Simulation summary

Q: What does PBE give for InGaSc2O6 [Cm]?
A: The electron effective mass is 0.38 mₑ.

Q: What does rev-vdW-DF2 give for ZrPtS2Se2 [Pm] (remark: doubtful)?
A: The electron effective mass is 0.59 mₑ.

Task: estimate the PBE+D3(BJ) result for ordered In0.5Ga0.5Se [P63mc].
Answer: electron effective mass 0.08 mₑ

Task: estimate the revTPSS result for a two-dimensional structure of W2MoTe4Se2 (remark: doubtful).
Answer: electron effective mass 0.53 mₑ

Task: estimate the PBE result for Ga3BAs4 [P-43m].
Answer: electron effective mass 0.23 mₑ

Task: estimate the rev-vdW-DF2 result for a two-dimensional structure of Sc2Ge2S5 [P-3m1] (N = 2 layers).
Answer: electron effective mass 0.26 mₑ

Task: estimate the rev-vdW-DF2 result for Se2S7 [P1] (remark: doubtful: the result may have an error that comes from the set-up or the analysis).
Answer: electron effective mass 0.99 mₑ

Task: estimate the PBEsol result for scandium aluminum gallium arsenide (ScAl2Ga3As6) [P31m].
Answer: electron effective mass 0.08 mₑ

Task: estimate the LDA result for rubidium calcium cadmium chloride (Rb4CaCd3Cl12) [Im-3m].
Answer: electron effective mass 0.34 mₑ

Q: What does PBEsol give for ordered Sc0.6Al0.4N [C2/m] (remark: doubtful)?
A: The electron effective mass is 0.32 mₑ.

Task: estimate the PBE result for magnesium zinc cadmium oxide (Mg2ZnCd3O6) [Cm].
Answer: electron effective mass 0.17 mₑ

Task: estimate the r2SCAN result for Cs2PtCl5F [I4mm].
Answer: electron effective mass 1.07 mₑ

Task: estimate the PBEsol result for rubidium potassium selenide (RbKSe3) [Cm].
Answer: electron effective mass 0.52 mₑ

Q: What does rev-vdW-DF2 give for a two-dimensional structure of Sb2Ge3O9 [P63/m] (N = 2 layers)?
A: The electron effective mass is 1.78 mₑ.

Q: What does r²SCAN+rVV10 give for a two-dimensional structure of Sn2PtS3Se3 [Cm] (N = 2 layers) (remark: doubtful)?
A: The electron effective mass is 1.80 mₑ.

Task: estimate the PBE result for Cd3Zn2S3Se2 [R3m].
Answer: electron effective mass 0.11 mₑ

Task: estimate the mBJ result for yttrium lutetium oxide (YLuO3) [R3c].
Answer: electron effective mass 2.00 mₑ

Task: estimate the non-SCC DFTB+LJ (tight binding) result for a sheet of BN [P-6m2] (1 layer).
Answer: electron effective mass 0.53 mₑ

Task: estimate the PBEsol result for Ga4Al2P5N [C2].
Answer: electron effective mass 0.17 mₑ

Q: What does r²SCAN+rVV10 give for CdMgZn2S3Se [Cm]?
A: The electron effective mass is 0.19 mₑ.

Task: estimate the PBE result for KLiBi2Al2Ta2O12 [I4mm] (remark: doubtful).
Answer: electron effective mass 0.44 mₑ

Task: estimate the vdW-DF-cx result for a sheet of CdCl2 [R-3m] (1 layer).
Answer: electron effective mass 0.50 mₑ

Q: What does PBEsol give for ordered Cs0.5Rb0.5Cl [P4/mmm]?
A: The electron effective mass is 0.41 mₑ.

Task: estimate the GLLB-SC result for Sn2Ge2SeTe3 [Cm] (remark: doubtful).
Answer: electron effective mass 0.19 mₑ